According to PBEsol, Ga diffusion along the Σ11 (113)[1-10] symmetric tilt grain boundary in fcc Cu (remark: the same calculation in r2SCAN missed its lab check) has a Ga_Cu–V_Cu pair migration barrier along [1-10] of 0.39 eV, a Ga_Cu–V_Cu pair migration barrier along [33-2] of 0.87 eV, a migration energy of the Ga interstitial or interstitialcy along [1-10] of 0.64 eV and a migration energy of the Ga interstitial or interstitialcy along [33-2] of 0.87 eV.